Simulation summary

At the GGA-PBEsol level, CuIr2 (#225) shows a density of electronic states g(E) within roughly 0.2 eV on either side of the Fermi level of 1.460 states/eV per atom and an average band velocity magnitude at EF of 3.556 10⁵ m/s. According to SevenNet-0 (machine-learned potential), Co2RhTa (#123) has a stiffness matrix element C44 of 60.00 GPa, a Poisson's ratio from the Hill-averaged bulk and shear moduli of 0.388, a polycrystalline longitudinal sound velocity of 4.816 km s⁻¹, a shear sound speed (polycrystalline) of 2.060 km s⁻¹ and a Debye temperature from elastic wave velocities of 293.8 K.